Computed values

- (001)-oriented Ir₂NdSi₂ surface (space group I4/mmm): PET-MAD (on structures that it relaxed, not DFT) barrier to splitting gaseous N2 by a learned potential, which relaxed the structures 0.00 eV, barrier to splitting adsorbed N2 by a learned potential, which relaxed the structures 1.07 eV
- (001)-oriented SbYZr surface (space group I4/mmm): PET-MAD (on structures that it relaxed, not DFT) barrier to splitting gaseous N2 by a learned potential, which relaxed the structures 2.94 eV, barrier to splitting adsorbed N2 by a learned potential, which relaxed the structures 3.37 eV